Computed values

At the r²SCAN level, PdPt2CuZn2 (space group P4/mmm) shows a bulk modulus B0 of 185 GPa.
According to r²SCAN, tetragonal Co2NiBe5 (space group P4/mmm, #123) has a bulk modulus B0 of 183 GPa.
At the r²SCAN level, YZnSn (space group P63/mmc) shows a bulk modulus B0 of 71 GPa.
At the GGA-PBE level, hexagonal Ti2ZnB2 (space group P-6m2, #187) shows a bulk modulus B0 of 142 GPa.
At the GGA-PBE level, Na2(OH)I (space group Cmcm) shows a bulk modulus B0 of 2 GPa.
At the r²SCAN level, orthorhombic Ti5Be2B4 (space group Imm2, #44) shows a bulk modulus B0 of 174 GPa.
According to r²SCAN, TlB6 (space group Pm-3m) has a bulk modulus B0 of 136 GPa.
At the r2SCAN+U level, tetragonal CrIr2O6 (space group P42/mnm, #136) shows a bulk modulus B0 of 266 GPa.
According to r2SCAN+rVV10, CsHo3Te5 (space group Pnma) has a bulk modulus B0 of 27 GPa.
At the GGA-PBE level, MgAg2Zn (space group Fm-3m) shows a bulk modulus B0 of 77 GPa.
At the r2SCAN+rVV10 level, orthorhombic Ba2BiInSe5 (space group Cmc21, #36) shows a bulk modulus B0 of 41 GPa.
According to r²SCAN, orthorhombic TiCuB (space group Pnma, #62) has a bulk modulus B0 of 205 GPa.
According to r²SCAN, LuAgSn2 (space group P4/mmm) has a bulk modulus B0 of 73 GPa.
According to r2SCAN+rVV10, trigonal Tl2Bi2SnS6 (space group P-31m, #162) has a bulk modulus B0 of 40 GPa.
At the r²SCAN level, Re2Co2BeSi (space group C2/m) shows a bulk modulus B0 of 318 GPa.
At the r²SCAN level, trigonal ScIr2Sn2 (space group P-3m1, #164) shows a bulk modulus B0 of 151 GPa.
At the r²SCAN level, hexagonal CrNiAs (space group P-62m, #189) shows a bulk modulus B0 of 138 GPa.
According to r²SCAN, Li2BaO2 (space group Pnma) has a bulk modulus B0 of 75 GPa.
At the GGA-PBE level, fluorite TiO2 (space group Fm-3m, #225) shows a bulk modulus B0 of 249 GPa. Experimentally, TiO2 (tetragonal) has a bulk modulus of 206 GPa (293 K, polycrystal average from single-crystal data).
According to r²SCAN, orthorhombic Lu2NiSi3 (space group C2221, #20) has a bulk modulus B0 of 119 GPa.
According to r²SCAN, tetragonal Ni2RhPtZn4 (space group I4/mmm, #139) has a bulk modulus B0 of 184 GPa.
According to r²SCAN, rhombohedral Y2ScB4N (space group R-3m, #166) has a bulk modulus B0 of 176 GPa.
At the r2SCAN+rVV10 level, rhombohedral Al3AsO6 (space group R3, #146) shows a bulk modulus B0 of 79 GPa.
At the r²SCAN level, cubic Cr3GaC (space group Pm-3m, #221) shows a bulk modulus B0 of 143 GPa.